Formula  Space group  Case  Method  Result
C8H4N2Se2  P21/c  at 1.5 GPa  r2SCAN+D3(BJ)  theoretical Eg 2.81 eV
Sb4S3Se2Te  P3m1  -0.75% uniaxial strain along [1-100]  HSE06+D3  theoretical minimum vertical band gap 0.774 eV; total energy per atom referenced to zero strain 0.320 meV per atom; uniaxial stress σ (positive in tension) -0.527 GPa
Sn2ZrO6  P-31m  -  rigid-ion Morse (force field)  Hill shear modulus 121.7 GPa; aggregate Young's modulus Y (VRH) 308.8 GPa; C11 392.9 GPa; C12 148.8 GPa; C13 165.9 GPa; C33 280.4 GPa
GaNi2Co  P4/mmm  -  GGA-PBEsol  average DOS within approximately ±0.2 eV of the Fermi level 1.085 states/eV per atom; mean carrier speed at the Fermi energy 2.086 10⁵ m/s; spin polarisation in the vicinity of the Fermi level -68.20 %; largest single-site spin moment (m_max) 1.200 μ_B; magneto-crystalline anisotropy energy per atom (positive values indicate an easy axis) 0.084 meV per atom; magnetocrystalline anisotropy energy per unit volume (positive values favor an easy axis) 1.222 MJ/m³